Computed values

Al(N(CH3)2)2 adsorbed on Al/Ru-terminated RuAl(110) by rev-vdW-DF2 → nearest surface Ru distance from adsorbate Al 2.50 Å, shortest Al(adsorbate)–Al(surface) bond length 2.66 Å, nearest surface Ru distance from adsorbate N 2.32 Å, max. C-H bond length (adsorbate) 1.18 Å, max. Al-N bond length (adsorbate) 1.91 Å, max. C-N bond length (adsorbate) 1.47 Å